Calculations on O1-NiO2 with r2SCAN yield a modulus of elasticity in shear of 43 GPa and an elastic modulus of 106 GPa.